DFT results

crystal & symmetry & theory & calculated E_gap [eV] \\
\hline
hexagonal CaSn2P2 & P6_3/mmc & HSE06 & 0.79 \\